First-principles data

Task: estimate the HLE17 result for BiTlF6 (Fm-3m) (uniaxially strained by -1.2% along [001]) (remark: doubtful).
Answer: directionally averaged hole effective mass (harmonic mean) 0.889 m0

Task: estimate the r2SCAN result for Be2Si2P3As (P1) (P1-ordered, unlike-pair fraction 58%).
Answer: directionally averaged hole effective mass (harmonic mean) 0.323 m0 and energy per atom referenced to the C2 atomic arrangement 42.46 meV/atom

Task: estimate the GLLB-SC result for GeClI (Pnma) (in the unit cell of SnClI) (remark: doubtful).
Answer: directionally averaged hole effective mass (harmonic mean) 0.994 m0

Q: What does LDA give for ZrMoWO8 (Cm) (at p = 3 GPa)?
A: The directionally averaged hole effective mass (harmonic mean) is 1.779 m0.